Simulation summary

Formula	Symmetry	System	observed	Method	Result
Cu3NbS4	I-42m	on the lattice of Cu3NbSe4	-	DFT (r2SCAN)	C33 59.49 GPa; C44 24.74 GPa; Poisson's ratio from the Hill-averaged bulk and shear moduli 0.233; longitudinal wave velocity of the polycrystalline aggregate 4.008 km/s; polycrystalline transverse sound velocity 2.366 km/s; Debye temperature derived from elastic moduli 279.4 K
C10F8	P21/c	-	-	rev-vdW-DF2	conduction-band effective mass 6.56 m_0
TiMnO4	P21/c	+2% biaxial strain in the (001) plane	-	DFT (r2SCAN)	conduction-band effective mass 0.62 m_0
HfV2C2	R-3m	-	-	MACE-MPA-0 (machine-learned potential)	lowest optical phonon frequency at Γ (imaginary shown as negative) 150.2 cm^-1
PbSb	R3m	-	PbSb (phase not stated): band gap 0 eV (a metal, no gap)	hybrid DFT (HSE06)	computed energy band gap 0.00 eV
LaCdPS	R-3m	-	-	B3PW91	computed E_g (direct) 1.943 eV
GeSeTe	Immm	at 3 GPa	-	r²SCAN+D3(BJ)	cell volume per atom 27.6 A^3/atom
AlIn2N2P	Imm2	-	-	DFT (r2SCAN)	cell volume per atom 16.6 A^3/atom
Y2Li2In	P4/mbm	on the lattice of Y2Cu2In	-	DFT (LDA)	density of states N(E) averaged over approximately E_F ± 0.2 eV 1.226 states/eV per atom
Cu4Ag2PdIn3Sn2	Pm	+2% uniaxial strain along [001]	-	DFT (r2SCAN)	cell volume per atom 19.5 A^3/atom
RbCuMgS2	Cmme	-	-	DFT (r2SCAN)	lowest optical phonon frequency at Γ (imaginary shown as negative) -34.41 cm^-1
CaC2	I4/mmm	-1.2% biaxial strain in the (110) plane	-	WC	direction-averaged hole mass m_h (harmonic mean) 2.229 m_0
LiOsBr6	R-3m	at 1 GPa	-	hybrid DFT (HSE06)	cell volume per atom 33.7 A^3/atom
ordered Cs1.5Na0.5S	P-4m2	-	-	HLE16	computed E_g (direct) 3.333 eV
Ga2GeSe5	Cmcm	-	-	hybrid DFT (HSE06)	computed energy band gap 0.00 eV
MnIr3Al2	P-3m1	at 15 GPa	-	DFT (r2SCAN)	density of states N(E) averaged over approximately E_F ± 0.2 eV 0.323 states/eV per atom; degree of spin polarisation around E_F 69.12 %; highest spin magnetic moment among all atomic sites 3.567 Bohr magnetons